With DFT-PBEsol, we obtain for Zn substituting for Al (next to 5 As and 1 P) in GaAl6P3As4 in C2/m (1 in 18) a unit cell dimension a of 12.17 Å, a lattice parameter b of 3.622 Å, a cell parameter along the c axis of 10.99 Å, a mean dopant–neighbour distance over the 6 closest atoms of 2.621 Å and a relative variation of the volume per atom of -0.133 %.

With DFT-r2SCAN, we obtain for ordered InP0.875As0.125 in #47 a unit cell dimension a of 3.893 Å, a lattice parameter b of 7.772 Å and a cell parameter along the c axis of 11.11 Å.

With DFT-r2SCAN, we obtain for TaNbW2Co12 in Pmm2 a unit cell dimension a of 4.100 Å, a lattice parameter b of 5.094 Å and a cell parameter along the c axis of 8.838 Å.

With DFT-PBEsol, we obtain for AlFe5 in #123 a unit cell dimension a of 2.810 Å and a cell parameter along the c axis of 8.417 Å.